Rh [No. 225], substitutional Zn on the Rh site at the (111) intrinsic stacking fault by r²SCAN (remark: this method missed its lab check) -> Δγ per 1% of sites (dilute random solution estimate) -10.5 mJ/m²
Zr [No. 194], Mg substituting for Zr at the I2 intrinsic stacking fault on (0001) by r²SCAN (remark: this method missed its lab check) -> Δγ per 1% of sites (dilute random solution estimate) -6.6 mJ/m²
Ru [No. 194], Mg_Ru at the (0001) I1 stacking fault by r²SCAN (remark: this method missed its lab check; the reference site may not be converged) -> Δγ per 1% of sites (dilute random solution estimate) -17.2 mJ/m²
Cu [No. 225], substitutional Ir on the Cu site at the (111) intrinsic stacking fault by r²SCAN (remark: this method missed its lab check) -> Δγ per 1% of sites (dilute random solution estimate) 0.6 mJ/m²
Ir [No. 225], substitutional W on the Ir site at the (111) intrinsic stacking fault by r²SCAN (remark: this method missed its lab check) -> Δγ per 1% of sites (dilute random solution estimate) -22.6 mJ/m²
Au [No. 225], Rh_Au at the (111) CTB by r²SCAN (remark: this method missed its lab check) -> Δγ per 1% of sites (dilute random solution estimate) 2.4 mJ/m²
Al [No. 225], substitutional Ru on the Al site at the (111) intrinsic stacking fault by r2SCAN (VASP) (remark: this method missed its lab check; the reference site may not be converged; no larger than its uncertainty) -> Δγ per 1% of sites (dilute random solution estimate) 6.0 mJ/m²
Ag [Fm-3m], Te on Ag's site at the intrinsic stacking fault on (111) by r2SCAN (VASP) (remark: this method missed its lab check) -> Δγ per 1% of sites (dilute random solution estimate) -4.0 mJ/m²